* Mn6GaAl (space group P4/mmm): r²SCAN distance between the nearest manganese and aluminum atoms 2.67 Å, minimum Mn–Mn interatomic distance 2.67 Å, distance between the nearest manganese and gallium atoms 2.68 Å